DFT results

Compound, Space group, Case, Functional, Result
iron tin lead silicide (Fe6SnPb2Si3), P3m1, -, GGA-PBEsol, calculated band gap 0.00 eV
Li-Mg-Zn compound LiMg2Zn, Fm-3m, -, PET-OMat-S (machine-learned potential), volume 18.1 Å³/atom
La-Sc compound La3Sc, Imm2, +1.2% uniaxial deformation along [010], MACE-MPA-0 (machine-learned potential), volume 34.0 Å³/atom
ZrTiSi2, Pmmm, -, PET-OMat-S (machine-learned potential), lowest optical phonon at the zone centre (negative if imaginary) -79.14 cm⁻¹
PdPt3GeSi3, Pm, -, revPBE, volume 16.0 Å³/atom
Ca3Sr, Pm-3m, -, optB88-vdW, shear modulus (Hill average) 6.98 GPa; Young's modulus (Hill average) 18.20 GPa; elastic constant C11 19.80 GPa; elastic constant C12 13.26 GPa; elastic constant C44 11.52 GPa; Poisson's ratio (Hill average) 0.304
Co-Fe-Ni compound CoFe2Ni, P4/mmm, -, GGA-PBE, density 8.412 g/cm³; mean distance to the nearest neighbour 2.496 Å; lattice constant a 3.642 Å; lattice constant c 3.413 Å; mean distance from the Fe site to its 12 nearest neighbours 2.522 Å
BST50 (BaSrTi2O6), Imm2, -, BLYP, volume 13.4 Å³/atom